First-principles data

compound  space group  system  functional  result
tetragonal GaRuO4  I4_1md  neutral O vacancy defect  r2SCAN  change in net magnetic moment per vacancy 0.10 μB
In2AsP  P-4m2  interstitial Ga  r2SCAN+rVV10  excess volume of the cell with one added Ga atom over the pristine cell 27.5 Å3; net cell magnetic moment change ΔM for one added Ga atom 0.00 μB
ZrCrSi  Pnma  (013) surface  r2SCAN  surface energy σ 2.12 J m⁻²
hexagonal InTi4N3  P6_3/mmc  -  r2SCAN  compression modulus 203 GPa
hexagonal CoIr3  P6_3/mmc  -  r2SCAN  maximum local moment m_max 2.16 μB; Js 0.73 T; Fermi-level spin polarization magnitude 14 %; energy gain of the FM state over the most stable alternative spin configuration 58 meV per magnetic atom
cubic Eu3InO  Pm-3m  -  r2SCAN+rVV10  mass density 7.81 g cm⁻³; signed distance to the hull of all other phases (positive above) -38 meV atom⁻¹; E_coh per atom 4.10 eV/atom; total DOS at the Fermi energy 1.80 per eV per atom
monoclinic Hf3Ni7Si4  C2/m  -  r2SCAN  elongation of the Wulff polyhedron 1; flatness of the equilibrium crystal habit 1.03; fractional area of the dominant set of symmetry-equivalent faces on the Wulff polyhedron 29.3 %; Wulff-averaged surface energy 2.18 J m⁻²; energy of formation of a 5 nm nanocrystal -0.524 eV/atom; sphericity (Wulff construction) 0.94
Sc4InN3  P63/mmc  -  r2SCAN  cell volume per atom 14.2 Å³/atom
rhombohedral YInSe3  R3m  -  HSE06  calculated E_gap 1.35 eV
orthorhombic YNiGa  Pnma  -  r2SCAN+rVV10  cell volume per atom 17.6 Å³/atom
orthorhombic Y2TiO5  Pnma  -  r2SCAN+rVV10  formation enthalpy -3.79 eV/atom
tetragonal CsHgBrCl2  P4/mmm  -  r2SCAN  G-modulus 12 GPa; Young's modulus E 32 GPa